Simulation summary

According to rev-vdW-DF2, the band of the bend of SiH bonded to Ge and two Si (mixed with the bend of SiH bonded to three Si; the higher in wavenumber of 2 such; one mode per cell) at the reacting site after the step SiH2* → SiH* + H* (bridging neighbouring atoms of two dimers in one row (Si and Ge)) on Si(001)-2×1 without spectator adsorbates (simulation cell of 2.4 nm²) (remark: the product may have lower forms) has an ω_harm of 601 cm-1.